Simulation summary

Mg2Rh6C (Fm-3m) / HSE06 / mean density of states in a window of roughly ±0.2 eV centred on E_F 0.503 states/eV per atom
tin selenide Sn4Se5 (I4/m), constrained to the Sn4S5 lattice / PBEsol / mean density of states in a window of roughly ±0.2 eV centred on E_F 0.430 states/eV per atom